TiSe2 (R-3m)
functional: HSE06+D3(BJ)
electronic density of states near the Fermi level (within about 0.2 eV): 0.149 states/eV per atom

cubic AgPd2Zn (Fm-3m), initially in the Fm-3m phase
functional: r2SCAN meta-GGA
electronic density of states near the Fermi level (within about 0.2 eV): 0.192 states/eV per atom
Fermi-surface average of v_F: 9.509 10⁵ m/s
Voigt–Reuss–Hill shear modulus: 25.99 GPa
E_VRH: 73.66 GPa
C11: 156.7 GPa
C12: 143.6 GPa

orthorhombic HfTaZr (Imma)
functional: r2SCAN meta-GGA
electronic density of states near the Fermi level (within about 0.2 eV): 2.055 states/eV per atom

trigonal Se2Te4Zr3 (P-3m1), (0001)-plane biaxial strain: -2.25%, cell clamped out of plane
functional: r2SCAN+rVV10
electronic density of states near the Fermi level (within about 0.2 eV): 0.261 states/eV per atom
strain energy: 9.597 meV per atom
direction-averaged in-plane stress σ_ip (positive for tension): -2.337 GPa

D022 InPd3, (001) biaxial strain, ε = -2%
functional: r2SCAN meta-GGA
electronic density of states near the Fermi level (within about 0.2 eV): 0.452 states/eV per atom
Fermi-surface average of v_F: 6.117 10⁵ m/s
strain energy: 5.053 meV per atom
direction-averaged in-plane stress σ_ip (positive for tension): -2.525 GPa

L12 Pt3In (Pm-3m), +0.8% uniaxial strain along [110]
functional: WC
electronic density of states near the Fermi level (within about 0.2 eV): 0.768 states/eV per atom
Fermi-surface average of v_F: 3.908 10⁵ m/s

monoclinic B3V2Zr2 (C2/m)
functional: AM05
electronic density of states near the Fermi level (within about 0.2 eV): 0.670 states/eV per atom

Mg2In3 (R-3m), -3% biaxial strain in the (11-20) plane
functional: DFT (PBEsol)
electronic density of states near the Fermi level (within about 0.2 eV): 0.356 states/eV per atom
strain energy: 10.91 meV per atom
direction-averaged in-plane stress σ_ip (positive for tension): -1.985 GPa

tetragonal CuRh4Sb3Sr2 (P-4m2)
functional: DFT-LDA
electronic density of states near the Fermi level (within about 0.2 eV): 0.719 states/eV per atom

HfTi3Si2Ge2 (Pm), +1.5% uniaxial strain along [001]
functional: DFT (PBEsol)
electronic density of states near the Fermi level (within about 0.2 eV): 0.316 states/eV per atom
strain energy: 1.657 meV per atom
uniaxial normal stress (compression negative): 2.266 GPa

orthorhombic HfN4Sc3 (Cmmm), -1% [001] uniaxial strain
functional: r2SCAN meta-GGA
electronic density of states near the Fermi level (within about 0.2 eV): 0.137 states/eV per atom
strain energy: 1.609 meV per atom
uniaxial normal stress (compression negative): -4.392 GPa

La2NiO4 (I4/mmm), +1% biaxial strain in the (001) plane
functional: r2SCAN meta-GGA
electronic density of states near the Fermi level (within about 0.2 eV): 0.020 states/eV per atom
maximum atom-resolved spin moment: 1.666 μ_B
strain energy: 1.713 meV per atom
direction-averaged in-plane stress σ_ip (positive for tension): 2.448 GPa
experiment: unstrained La2NiO4 (phase not stated): ordered moment = 1.68 μB (for Ni, neutron diffraction)

Ti2NiLi5 (I4/mmm), on the lattice of Ti2NiZn5
functional: r2SCAN+rVV10
electronic density of states near the Fermi level (within about 0.2 eV): 0.929 states/eV per atom

monoclinic CuLi8 (C2/m), keeping the Ag8Cu lattice
functional: r2SCAN meta-GGA
electronic density of states near the Fermi level (within about 0.2 eV): 0.392 states/eV per atom

Pt2In (P63/mmc), +2% biaxial strain in the (0001) plane
functional: DFT (PBEsol)
electronic density of states near the Fermi level (within about 0.2 eV): 0.389 states/eV per atom
strain energy: 17.08 meV per atom
direction-averaged in-plane stress σ_ip (positive for tension): 7.843 GPa

tetragonal AlInMn2N (P4/mmm), keeping the Mn2FeInN lattice
functional: SCAN
remark: doubtful: it relaxed to a cell whose proportions differ from the given one's by over 8%
electronic density of states near the Fermi level (within about 0.2 eV): 0.543 states/eV per atom
spin polarisation of the electronic states near the Fermi level: -43.29 %
maximum atom-resolved spin moment: 3.466 μ_B

tetragonal AgBr5ClCs2Si (I4mm)
functional: DFT-LDA
electronic density of states near the Fermi level (within about 0.2 eV): 0.111 states/eV per atom

rhombohedral CGe6Si3 (R3m), (0001) biaxial strain, ε = +2.4%
functional: AM05
electronic density of states near the Fermi level (within about 0.2 eV): 0.066 states/eV per atom

tetragonal B4CrMoNb4 (P4/m), keeping the Nb4CrCuB4 lattice
functional: r2SCAN+rVV10
electronic density of states near the Fermi level (within about 0.2 eV): 0.316 states/eV per atom

tetragonal AgAu4Sn3Sr2 (P-4m2)
functional: PBEsol+U
electronic density of states near the Fermi level (within about 0.2 eV): 0.364 states/eV per atom

monoclinic PSe5Zr4 (C2/m), (001) biaxial strain, ε = +2.4%
functional: r2SCAN+D3(BJ)-ATM+SOC
electronic density of states near the Fermi level (within about 0.2 eV): 0.369 states/eV per atom

monoclinic FeNi4Pd4 (C2/m), (100) biaxial strain, ε = +1%
functional: HSE06 hybrid DFT
remark: doubtful: the cells may be in different spin or electronic states, so their differences needn't come from the stated change
electronic density of states near the Fermi level (within about 0.2 eV): 0.303 states/eV per atom
spin polarisation of the electronic states near the Fermi level: -47.66 %
maximum atom-resolved spin moment: 3.613 μ_B

Nb6NiPt (Pm-3)
functional: DFT-LDA
electronic density of states near the Fermi level (within about 0.2 eV): 1.118 states/eV per atom

tetragonal Ni2Si2Zr (I4/mmm), (001) biaxial strain, ε = -1%
functional: DFT (PBEsol)
electronic density of states near the Fermi level (within about 0.2 eV): 0.630 states/eV per atom
strain energy: 2.046 meV per atom
direction-averaged in-plane stress σ_ip (positive for tension): -2.424 GPa